formula  system  theory  remark  result
slab model of the monoclinic Hf0.5Zr0.5O2 (011) surface (P21/c, free-standing, 8 cation layers)  Hf and Zr on alternating planes, each surface covered with 1 H2O per 38 Å² cell  one-shot HSE06 on r2SCAN+rVV10 orbitals and geometries  this method missed its lab check; sensitive to the arrangement of H; the k-mesh can miss a band edge  IP (bulk VBM, average of both sides) 6.91 eV
substrate-free HfO2 film with a thickness of 6 cation layers, cut parallel to the (001) plane of the polar Pca21 crystal  polar axis along c, N substituted for O on the positive face and F for O on the negative face, 1 of each per 26 Å² cell  HSE06 on r2SCAN+rVV10 geometries  not checked against measurements; the k-mesh can miss a band edge  ionization potential (IP) on the positive-polarization side 7.63 eV; ionisation potential at the negatively polarised face 7.92 eV; electron affinity E_vac − EC on the side with positive bound polarization charge 2.89 eV; EA (negative polar face) 3.18 eV; computed energy band gap (counting any surface states) 4.74 eV
freestanding (100)-oriented antipolar Pbca ZrO2 thin film with a thickness of 6 cation layers  hkl in the 10.1 × 5.3 × 5.1 Å cell setting, 4 H2O/27 Å² adsorbed on each face  r2SCAN+rVV10  the same calculation in HSE06 missed its lab check; some molecules are loosely bound and turn easily; sensitive to the arrangement of H; the k-mesh can miss a band edge  IP (bulk VBM, average of both sides) 7.94 eV